Simulation summary

Q: What does HSE06 on r2SCAN geometries give for an O atom (neighbours Ga at 1.91 Å (which has 5 O), Zn at 2.01 Å (4 O), In at 2.18 Å (6 O); 2.69 Å from the defect) at an O vacancy with one H 2.7 Å away (charge 0; as H on metal; the missing O was bonded to 1 In, 1 Ga and 1 Zn; the metals nearest to the vacant site are In at 2.0 Å, Zn at 2.1 Å, Zn at 2.3 Å, Zn at 3.1 Å and In at 3.2 Å) in a-InGaZnO4 (remark: a learned potential made the glass; the structure isn't a minimum in HSE06; it may ionize in a larger cell; this form is never the stable one in HSE06)?
A: The s-projected atomic spin population (PAW sphere) is 0.011 electrons and the n_p↑ − n_p↓ within the atomic PAW sphere is 0.039 electrons.

Task: estimate the r²SCAN result for an O atom (neighbours Ga at 2.01 Å (which has 5 O), Ga at 2.02 Å (5 O), In at 2.22 Å (6 O), In at 2.25 Å (4 O); 4.38 Å from the defect) at an O vacancy holding one H (charge 0; as H on metal; the missing O was bonded to 1 In and 2 Ga; nearest metals In at 2.1 Å, Ga at 2.1 Å, Ga at 2.2 Å, Ga at 3.1 Å and In at 3.4 Å) in non-crystalline In-Ga oxide of metal composition In:Ga = 1:1 (remark: a learned potential made the glass; this form is never the stable one in HSE06).
Answer: s-projected atomic spin population (PAW sphere) 0.005 electrons and n_p↑ − n_p↓ within the atomic PAW sphere 0.054 electrons